DFT results

Substitutional gallium in diamond-cubic Ge (lowest formation energy configuration for each q) was studied in DD-r2SCAN, where its triply degenerate eigenvalue of the elastic dipole tensor (q = -1, EF = Ev, > 0 for dilatation of the crystal) equals 0.3 eV.